Simulation summary

Co2FeGa2In2 (Fmmm, orthorhombic) / PBEsol (remark: doubtful) / spin polarisation in the vicinity of the Fermi level -14.47 % / FeCo2In4–FeCo2Ga4 mixing energy (I4/mmm endmembers as reference) 69.39 meV per atom
CoGeTi (P-62m, hexagonal), ε_biax = +3.6% in the (0001) plane / rVV10 / spin polarisation in the vicinity of the Fermi level 3.96 % / largest local spin magnetic moment μ_spin 0.543 μB / strain energy per atom 15.57 meV per atom / average in-plane stress (tensile positive) 4.615 GPa
NTi4 (Pm-3m, cubic), lattice parameters set to Zr4N values / HSE06 / spin polarisation in the vicinity of the Fermi level -9.66 % / largest local spin magnetic moment μ_spin 1.578 μB
BaBiNiO6 (P312, trigonal), lattice parameters set to BaPtBiO6 values / HSE06 / spin polarisation in the vicinity of the Fermi level -100 % / largest local spin magnetic moment μ_spin 0.188 μB
BaIr (R-3m, rhombohedral), at p = 2 GPa / HSE06 (remark: doubtful) / spin polarisation in the vicinity of the Fermi level -19.61 %
Mn3ZnC (Pm-3m) / r2SCAN / spin polarisation in the vicinity of the Fermi level -11.55 % / largest local spin magnetic moment μ_spin 3.214 μB [lab value: ordered moment 1.6 μB (cubic, for Mn, ferromagnetic cubic phase, between 233 K and 380 K)]
Co2DyTi2 (I4/mmm, tetragonal), +1.5% strain along [100], no Poisson relaxation / r2SCAN / spin polarisation in the vicinity of the Fermi level -40.57 % / largest local spin magnetic moment μ_spin 4.780 μB / longitudinal stress in uniaxial tension (+) or compression (−) 2.746 GPa
Ag3NiPd (P2/m, monoclinic), at p = 4 GPa / r2SCAN (remark: doubtful) / spin polarisation in the vicinity of the Fermi level -44.85 % / largest local spin magnetic moment μ_spin 0.744 μB
FeIr7 (Fm-3m, cubic) / SCAN (remark: not the ground state) / spin polarisation in the vicinity of the Fermi level -0.85 % / largest local spin magnetic moment μ_spin 3.480 μB
AgNi7 (Fm-3m, cubic) / PBEsol / spin polarisation in the vicinity of the Fermi level -77.20 % / G_H 88.71 GPa / Young's modulus (Voigt–Reuss–Hill average) 233.1 GPa / second-order elastic constant C11 275.6 GPa / second-order elastic constant C12 174.8 GPa / second-order elastic constant C44 129.5 GPa
HfIn6Sc4Ti (I4/mmm, tetragonal) / r2SCAN / spin polarisation in the vicinity of the Fermi level 17.02 % / largest local spin magnetic moment μ_spin 0.924 μB
FeRu3Pt8 (C2/m) / r2SCAN (remark: not the ground state) / spin polarisation in the vicinity of the Fermi level 7.28 % / largest local spin magnetic moment μ_spin 3.535 μB
Co2Si (Fm-3m) / HSE06 (remark: doubtful) / spin polarisation in the vicinity of the Fermi level -60.75 % / largest local spin magnetic moment μ_spin 0.721 μB
Co6ZnGaSi4 (P6/mmm) / HSE06 / spin polarisation in the vicinity of the Fermi level -25.86 %
Cu5W (R32, rhombohedral) / HSE06 / spin polarisation in the vicinity of the Fermi level 5.20 % / largest local spin magnetic moment μ_spin 1.064 μB
Ag3Ni (C2/m, monoclinic) / PBEsol (remark: doubtful) / spin polarisation in the vicinity of the Fermi level -20.11 %
CaCo2O6 (P-31m, trigonal), +2.25% uniaxial deformation along [11-20] / r²SCAN+rVV10 / spin polarisation in the vicinity of the Fermi level -100 % / largest local spin magnetic moment μ_spin 1.099 μB
Pt7Ni (Fm-3m) / r2SCAN / spin polarisation in the vicinity of the Fermi level -32.78 % / largest local spin magnetic moment μ_spin 1.139 μB
ErFe2Si2 (I4/mmm, tetragonal), ε_biax = +2% in the (001) plane / WC / spin polarisation in the vicinity of the Fermi level -82.74 % / largest local spin magnetic moment μ_spin 2.563 μB
MgY2Cu (P4mm), on the lattice of MgY2Ag / r2SCAN / spin polarisation in the vicinity of the Fermi level 23.60 %
NiO4S2Ta2 (Cm, monoclinic) / PBEsol (remark: doubtful) / spin polarisation in the vicinity of the Fermi level -13.37 % / maximum zone-centre phonon frequency ω_max of the modelled cell 803.4 cm-1
AuCoMnPt (Pmmm, orthorhombic) / PBEsol (remark: not the ground state; doubtful: the run may have ended in a false, metastable or unconverged electronic or spin state) / spin polarisation in the vicinity of the Fermi level -53.18 %
Rh3NiGa2 (P-3m1), +1.5% shear strain between [0001] and [11-20] / r2SCAN (remark: doubtful: two programs disagree under PBEsol) / spin polarisation in the vicinity of the Fermi level -61.19 %
AuCe2Si2Zn (P-6m2, hexagonal) / PBEsol / spin polarisation in the vicinity of the Fermi level 47.56 % / largest local spin magnetic moment μ_spin 0.505 μB